compound; symmetry; case; functional; remark; result
K3Al2As3; P21/m, No. 11; Si dopant on an Al site; r²SCAN+rVV10 with HSE06 band edges; -; "(+1/0) level relative to the valence band maximum 1.53 eV; (+1/0) level's depth below the conduction band minimum 0.56 eV; (0/-1) level relative to the valence band maximum 1.67 eV; (0/-1) level's depth below the conduction band minimum 0.42 eV"
beta-silicon nitride; P63/m, No. 176; vacant Si site complexed with a P dopant on a Si site; HSE06 hybrid DFT; "the host may rearrange around P_Si–v_Si(-2); P_Si–v_Si can rearrange into a lower defect"; "(-2/-3) level relative to the valence band maximum 2.79 eV; (-2/-3) level's depth below the conduction band minimum 2.99 eV"